{"compound": "amorphous SrTiO3", "system": "reaction Sr-O + NH3 → Sr-NH2 + H-O of one molecule with one Sr-O bond, at one 2.41 Å bond picked for a low transition state, with the attacked Sr bonded to 7 O, and the leaving O to 2 Ti and 1 Sr at angles of 106° and 159° to the bond", "method": "rev-vdW-DF2 on r2SCAN+rVV10 geometries", "remark": "barely checked against measurements; a learned potential made the glass; other bonds change too; probably about 0.2 eV too low, to judge by coupled cluster on molecules; the search is unsure in glasses with a metal; includes the molecule's move from another atom, where it may react more easily; the attacked bond doesn't fully break", "reaction barrier measured from the molecule's most stable state beside the bond [eV]": 0.76}
{"compound": "Ta replacing Cu at the Σ5 (310) symmetric tilt boundary about [001] in the θ phase CuAl2", "system": "solute on the Cu site 2.5 Å away from the interface plane, boundary area of 0.91 nm² per solute atom", "method": "DFT-r2SCAN", "remark": "not checked against measurements; the solute has traded sites with a host atom; the solute relaxes over 1 Å off that site", "impurity segregation energy with respect to a substitutional lattice site in bulk CuAl2 (negative if bound) [eV]": -1.26}
{"compound": "alpha-quartz SiO2", "space_group": "P3221", "system": "interstitial F, net spin 0 μB at charge +1 and 1 μB at charge 0, in a metastable form at charge 0", "method": "DD-r2SCAN", "remark": "the same atoms are lower as another defect; a lower electronic state was found; such barriers missed their lab check, and real ones can be far lower", "classical electron capture barrier at charge +1 from the configuration coordinate diagram [eV]": 0.35, "Marcus barrier for electron capture in charge state +1 [eV]": 0.76, "hole capture barrier Eb (classical, CCD, initial charge state q = 0) [eV]": 0.15, "nonradiative hole capture barrier in the Marcus approximation, charge state 0 before capture [eV]": 0.21}
{"compound": "pristine Ru(0001) slab", "system": "band of the wag of CH2 bonded to O and Ru (one mode per cell) at the reacting site after the step OMe* → H2C=O* + H* (earlier: OMe is adsorbed alone), 1.0 nm² supercell", "method": "r2SCAN+rVV10", "remark": "not checked against measurements; the product may have lower forms", "integrated IR absorption intensity per cell, polarised along the surface normal [km/mol]": 0.5}
{"compound": "gaseous AsMe2(NEt2)", "system": "name: (diethylamino)dimethylarsine", "method": "binary-encounter-Bethe (BEB) theory on G0W0 levels//ωB97X-D3(BJ)", "remark": "not checked against measurements", "electron-impact ionisation rate coefficient for Maxwellian electrons at kT = 2 eV [m³/s]": 8.8e-16, "electron-impact ionisation rate coefficient for Maxwellian electrons at kT = 3 eV [m³/s]": 6.2e-15, "electron-impact ionisation rate coefficient for Maxwellian electrons at kT = 5 eV [m³/s]": 3.7e-14, "electron-impact ionisation rate coefficient for Maxwellian electrons at kT = 10 eV [m³/s]": 1.8e-13}
{"compound": "hydroxylated monoclinic HfO2(-111), with 2.3 terminal OH and 2.3 bridging OH per nm²", "system": "band of the bend of CH bonded to two C and Hf (mixed with the C-C stretch of CH bonded to two C and Hf; the highest in wavenumber of 6 such; 4 modes per cell) at the reacting site after the step O-H* + HfCp2Cl2 → O-Hf(C5H5)2Cl* + HCl, 1.3 nm² cell", "method": "DFT-PBEsol", "remark": "such values missed their lab check in r2SCAN+rVV10; the product may have lower forms", "intensity-weighted average harmonic wavenumber [cm^-1]": 1432}
{"compound": "gas-phase proton-transfer reaction Si(CH3)3(OCH3) + CH3OH → Si(CH3)2(OCH3)2 + CH4", "method": "ωB97M-V//ωB97X-D3(BJ)", "remark": "this method missed its lab check on activation energies", "enthalpy of activation at 298 K (singlet pathway, from separated reactants) [kJ/mol]": 158.7}
{"compound": "zinc(II) sulfide", "space_group": "F-43m, #216", "system": "stretched along [110], otherwise unconstrained", "method": "DFT-r2SCAN", "remark": "on a k-mesh that may miss the band edges", "calculated band gap at 12.5% tensile strain [eV]": 2.18, "calculated band gap at 15% tensile strain [eV]": 2.13, "calculated band gap at 17.5% tensile strain [eV]": 2.09, "calculated band gap at 20% tensile strain [eV]": 2.06, "calculated band gap at 22.5% tensile strain [eV]": 1.92, "calculated band gap at 25% tensile strain [eV]": 1.78}
{"compound": "Si adatom on the terminating Si layer of C11b-phase WSi2(101)", "system": "most stable bulk-truncated termination", "method": "PBEsol + transition-state theory with r2SCAN vibrations", "remark": "the same calculation in r2SCAN missed its lab check on pure metals' adatoms; this ideal face wouldn't be stable in equilibrium", "log₁₀(D⊥ / cm² s⁻¹) of the defect at 300 °C, perpendicular to [010]": -7.6}
{"compound": "free-standing (010) slab of polar orthorhombic (Pca21) Hf0.5Zr0.5O2 with 6 cation layers", "system": "polarization along the c axis, alternating Hf/Zr layers, coverage of 3 H2O per 27 Å² on each surface", "method": "r2SCAN+rVV10", "remark": "not checked against measurements; some molecules are loosely bound and turn easily; sensitive to the arrangement of H", "mean Bader charge of H2O bound to no cations (at the face with the lower vacuum level) [e]": -0.01}
{"compound": "vanadium disilicide", "space_group": "P6222, #180", "system": "site-exchange disorder, long-range order parameter S = 0.76 (S = 1 fully ordered, S = 0 fully random), ferromagnetic starting moments", "method": "r2SCAN on PBEsol geometries", "remark": "this functional tends to overestimate metals' moments", "g(EF), electronic density of states per atom at the Fermi level [states/(eV atom)]": 0.45, "excess energy per atom over the defect-free crystal [eV/atom]": 0.222}
{"compound": "SiMe3(NHSiMe3) adsorbed on Si(100)-(2×1), with one F on each dimer atom", "system": "coverage 0.85 per nm², intact", "method": "r2SCAN+rVV10", "deformation energy of the substrate [eV]": 0.02, "deformation energy of the adsorbate [eV]": 0.01, "interaction energy between the distorted adsorbate and distorted surface [eV]": -0.50, "dispersion component of the adsorption energy from the nonlocal correlation functional [eV]": -0.39}
{"compound": "amorphous gallium zinc oxide with an atomic Ga:Zn ratio of 1:2", "system": "Zn atom (with a share of the trapped electrons; neighbours O at 2.02, 2.03 and 2.16 Å; nearest metal Zn at 2.34 Å; 2.7 Å from the defect) at interstitial H (charge -1; as a hydroxyl; nearest metals Zn at 2.4 Å, Zn at 2.4 Å, Zn at 2.4 Å, Zn at 2.7 Å and Ga at 2.9 Å)", "method": "LAK ΔSCF on r2SCAN geometries", "remark": "not checked against measurements; a learned potential made the glass; it may ionize in a larger cell; metals trap two of the electrons, and in HSE06 such forms are almost never as stable as charge +1; includes a lasting rearrangement of the glass; without the cell's charged background, about 0.2 eV higher per unit of positive charge", "Zn 2p core-level shift (CLS) from the mean Zn binding energy in the pristine film [eV]": -0.30}
{"compound": "baddeleyite (zirconium oxide)", "system": "O vacancy adjacent to a Ti atom occupying a Zr lattice site, charge -1, spin 1/2, on the O site with 3 Zr at a mean 2.09 Å, about C1 symmetry, nucleus: Ti with 6 O at 2.04 to 2.40 Å, part of the defect and with the most spin", "method": "PBEsol on HSE06 geometries", "remark": "transition-metal guests' couplings missed their lab check; the orbital term is left out, and may be large", "dipolar hyperfine constant T for ⁴⁷Ti (A∥ = a_iso + 2T) [MHz]": 11.8}
{"compound": "Rh(100) surface carrying 20.9 adsorbed fluorine atoms per nm², with no termination before adsorption", "system": "reaction F(g) → F(surface), surface unit cell of 1.15 nm²", "method": "RPBE//r2SCAN+rVV10", "remark": "r2SCAN+rVV10 missed its lab check; a rebuilt layer, which a real surface needn't reach; its electronic state is in doubt; r2SCAN+rVV10's magnetism here may be an artefact", "mean reaction energy between zero coverage and this coverage [eV]": -2.94}
{"compound": "rhombohedral bismuth triselenide", "space_group": "R-3m, #166", "system": "Pd atom occupying a Bi lattice site", "method": "r2SCAN+rVV10 with HSE06 band edges", "remark": "spin-orbit coupling matters here, and is left out; less sure for a partly filled d or f shell; a charge may not be stable; this method missed its lab check", "(+1/0) charge transition level above the VBM [eV]": 0.31, "(+1/0) charge transition level below the CBM [eV]": 0.50, "(0/−1) charge transition level above the VBM [eV]": 0.51, "(0/−1) charge transition level below the CBM [eV]": 0.30}